Simulation summary

K1 Te2 Zr1 in R3m by DFT-LDA => DOS near E_F (about ±0.2 eV) 0.499 states/eV per atom, mean Fermi speed 4.397 10⁵ m/s
Y6CoBiSb in P-6, +2% biaxial strain in the (10-10) plane by OFR2 (remark: doubtful: the average over energy may be far from the value at the Fermi level itself, and can even change the other way) => DOS near E_F (about ±0.2 eV) 1.283 states/eV per atom